Computed values

[DFT-r2SCAN] 2H-GaAgO2: ΔEf = -1.42 eV/atom
[r2SCAN+rVV10] PdGeSb (P21/c): ΔEf = -0.29 eV/atom